First-principles data

We ran PBEsol on LaAgCdAs2 in P3m1 and found that its lowest optical phonon at the zone centre (negative if imaginary) is 58.43 cm⁻¹.
We ran PET-OMat-S (machine-learned potential) on Ag2AlPd2 in I4/mmm, No. 139 (shear strain of +4.5% between the [100] and [001] directions) and found that its lowest optical phonon at the zone centre (negative if imaginary) is 75.98 cm⁻¹.
We ran SevenNet-0 (machine-learned potential) on AlIn2N4Sc in Cmmm, No. 65 and found that its lowest optical phonon at the zone centre (negative if imaginary) is -160.8 cm⁻¹.
When CdIn2Te4 in I4/m, No. 87 is calculated with r2SCAN, the lowest optical phonon at the zone centre (negative if imaginary) is 46.22 cm⁻¹.
When Ca2In2S5 in P-3m1, No. 164 ((0001) plane strained biaxially by +0.8%) is calculated with vdW-DF2, the lowest optical phonon at the zone centre (negative if imaginary) is 32.71 cm⁻¹.
We ran PBEsol on Cs2S3TeY2 in P3m1, No. 156 ((0001) plane strained biaxially by -1.5%) and found that its lowest optical phonon at the zone centre (negative if imaginary) is 39.95 cm⁻¹, its mean electronic relative permittivity is 6.146 and its long-wavelength refractive index (mean over directions) is 2.479.
We ran PBEsol on BaNiO2 in Cmcm, No. 63 and found that its lowest optical phonon at the zone centre (negative if imaginary) is 21.71 cm⁻¹.
We ran r2SCAN on tetrarooseveltite (AsBiO4) ((110) plane strained biaxially by -1%) and found that its lowest optical phonon at the zone centre (negative if imaginary) is 77.81 cm⁻¹, its mean electronic relative permittivity is 4.968 and its long-wavelength refractive index (mean over directions) is 2.229. In the lab, unstrained AsBiO4 (tetrarooseveltite, scheelite type, I41/a) shows a refractive index of 2.2 (at 589 nm, mean index).
When HfMgO6Sc2 in R-3, No. 148 is calculated with r2SCAN, the lowest optical phonon at the zone centre (negative if imaginary) is 133.9 cm⁻¹, the mean electronic relative permittivity is 3.860, the long-wavelength refractive index (mean over directions) is 1.965 and the birefringence (extraordinary less ordinary index) is -0.314.
When ScZrCoZn in P4mm (+3% shear strain between [001] and [100]) is calculated with PBEsol, the lowest optical phonon at the zone centre (negative if imaginary) is 122.1 cm⁻¹.
When PtS3SeTi in P3m1, No. 156 ((0001) plane strained biaxially by -0.8%) is calculated with rVV10, the lowest optical phonon at the zone centre (negative if imaginary) is 34.21 cm⁻¹.
We ran PBEsol on IrSi2 in Cmce, No. 64 and found that its lowest optical phonon at the zone centre (negative if imaginary) is 104.4 cm⁻¹, its electron-phonon coupling constant λ is 0.292 and its electrons' mean free path at 300 K is 12.79 nm.